First-principles data

Bi2CuInSe5 [Cmc21]
functional: r²SCAN+rVV10
nearest neighbours (Cu–Se): 2.39 Å
nearest neighbours (In–Se): 2.65 Å
nearest neighbours (Bi–Se): 2.75 Å

W3Te2S4 [P3m1]
functional: r²SCAN+rVV10
nearest neighbours (W–S): 2.43 Å
nearest neighbours (W–Te): 2.69 Å